Calculated properties

Crystal & System & Theory & Remark & Result \\
\hline
pristine molybdenum (110) substrate & N atom (in C4H12N2Ti; bonded to 2 C and Ti) of the adsorbed product of the step Ti(NMe2)3* → Ti(NMe2)2* + NMe2* (earlier: Ti(NMe2)4 dissociates at its bond to NMe2), coverage 0.89 per nm² & r2SCAN ΔSCF on r2SCAN+rVV10 geometries & not checked against measurements; the product may have lower forms; the hole is probably overscreened in this small cell & N 1s binding energy shift with respect to N bound to 2 C and one Ti in gas-phase TDMAT (work function of the adsorbate-free surface added) -0.30 eV; final-state (screening) part of the N 1s shift (relative to N bonded to 2 C and Ti in gaseous Ti(NMe2)4, after adding the adsorbate-free surface's work function) -1.89 eV \\
reaction Ni(dmap)2* → Ni(CH3N(CH3)CH2C(CH3)O)(dmap)* + H* on Al/Ni-terminated NiAl(110) precovered with 12.2 Al per nm² & 1.64 nm² cell, dmap: 1-dimethylamino-2-propoxide & r2SCAN+rVV10//rev-vdW-DF2 & the same calculation in rev-vdW-DF2 missed its lab check on clean surfaces' barriers; only an estimate, as no saddle converged; further bonds break past the saddle & activation barrier relative to the adsorbed reactant 1.60 eV; saddle-point energy with respect to the gaseous reactant -1.19 eV \\
N dangling bond with two Si neighbours close to the nitrided-SiO2/Si0.75Ge0.25(110) interface, Si0.75Ge0.25 being strained to Si & 0.3 Å into the amorphous SiO2 from interface 2, total charge 0, reaction: N-H → bare N + H on a nearby anion & hybrid DFT (HSE06) & one path at one site in one model; not checked against measurements & forward activation energy 2.33 eV; energy of the transition state relative to the final state 0.04 eV; reaction energy, ΔE 2.30 eV \\
elementary step H2O* + Cl* → HCl* + OH* on Al/Ru-terminated RuAl(110) & - & rev-vdW-DF2 & - & O-H bond length in the transition state (breaking bond) 3.47 Å; r(H···Cl) of the newly forming bond in the transition structure 1.30 Å; magnitude of the imaginary vibrational wavenumber at the saddle point, slab kept rigid 105 cm^-1; total net Bader charge of the adsorbed species in the TS geometry -0.72 e; zero-point energy correction to the forward activation energy -0.12 eV \\
amorphous mixed oxide of indium, gallium and zinc in the atomic proportions 4:1:1 & In atom (bonded to 5 O; to 6 O without the defect; 3.63 Å from the defect) at an O vacancy holding one H (charge +1; as H on metal; the missing O was bonded to 3 In; nearest metals In at 2.1 Å, In at 2.2 Å, In at 2.2 Å, In at 3.0 Å and In at 3.5 Å) & LAK on r2SCAN geometries & such values missed their lab check, which had only other elements; a learned potential made the glass; the sign means little, as η is near 1 & ¹¹⁵In NMR quadrupolar coupling parameter C_Q -222 MHz \\
amorphous oxide of In and Ga in the atomic ratio 1:2 & In atom (neighbours O at 2.04, 2.13, 2.15 and 2.21 Å; nearest metal In at 3.14 Å; 3.73 Å from the defect) with the most spin in its sphere at an O vacancy holding one H (charge 0; as H on metal; the missing O was bonded to 4 In; nearest metals In at 2.0 Å, In at 2.3 Å, In at 2.4 Å, Ga at 3.4 Å and Ga at 3.6 Å) & DFT (r2SCAN) & not checked against measurements; a learned potential made the glass; it may ionize in a larger cell; this method's Ga and In couplings were 30 to 70% too small in two measured radicals; the isotropic part lacks core polarization; this form is never the stable one in HSE06 & A_iso(¹¹⁵In) 3064 MHz; smallest-magnitude eigenvalue of the In-115 hyperfine matrix 3048 MHz; principal hyperfine parameter Aii of ¹¹⁵In (second largest in magnitude) 3051 MHz; largest-magnitude principal value of the ¹¹⁵In hyperfine tensor 3092 MHz \\
amorphous oxide of In and Zn in the atomic ratio 1:5 & O atom (neighbours Zn at 1.89 Å (which has 3 O), Zn at 1.95 Å (4 O), Zn at 2.10 Å (5 O), In at 2.19 Å (5 O)), defect-free, quenched sample 6, 1 eV broadening, energy scale calibrated to ZnO's measured peak & r2SCAN with a full core hole & such values missed their lab check; a learned potential made the glass & O K-edge absorption threshold (taken at a cross-section of 0.25 Mb) 531.85 eV; intensity-weighted mean energy of the O K-edge absorption (528–548 eV) 538.62 eV; O K-edge XAS peak position (1st of 4 peaks) 533.5 eV; photon energy of O K-edge absorption peak 2 of 4 535.0 eV; O K-edge absorption peak energy (3rd of 4 peaks) 537.5 eV; photon energy of the 4th of 4 absorption maxima at the oxygen K edge 540.9 eV \\
gaseous Rh(hfac)(cod) & name: (1,5-cyclooctadiene)(hexafluoroacetylacetonato)rhodium & G0W0@ωB97X-D3(BJ)//ωB97X-D3(BJ) & not checked against measurements & negative of the energy of occupied level 13 relative to vacuum, counted from the highest, degenerate levels grouped 13.2 eV; negative of the energy of occupied level 14 relative to vacuum, counted from the highest, degenerate levels grouped 13.8 eV; negative of the energy of occupied level 15 relative to vacuum, counted from the highest, degenerate levels grouped 14.3 eV; negative of the energy of occupied level 16 relative to vacuum, counted from the highest, degenerate levels grouped 14.5 eV; negative of the energy of occupied level 17 relative to vacuum, counted from the highest, degenerate levels grouped 14.7 eV; negative of the energy of occupied level 18 relative to vacuum, counted from the highest, degenerate levels grouped 14.8 eV \\